1. trigonal Cs2K4Pd3C6 (P31m): HSE06 calculated smallest direct gap 2.42 eV
2. BaZnSnWO6 (R3m): HSE06 calculated smallest direct gap 3.59 eV